Simulation summary

formula & symmetry & functional & remark & result \\
\hline
MgP4O8 & P-1 & r²SCAN+D3(BJ) & doubtful & mean electron effective mass 5.20 electron masses \\
MoNi5Si6 & P4mm & HSE06 & - & volume 11.8 Å³ per atom \\
Cr3Cu & P63/mmc & PBEsol & - & density of states within about 0.2 eV of the Fermi level 0.984 states/eV per atom \\
GdPtAl4Ge2 & R-3m & r2SCAN & - & volume 19.6 Å³ per atom \\